Simulation summary

[r2SCAN meta-GGA] ZrZn2Sn intermetallic [P4/mmm]: average volume per atom = 18.1 Å³ per atom
[r2SCAN+U] SrMn2F6 [Pnma], (301) surface: γ_surf = 0.56 J/m2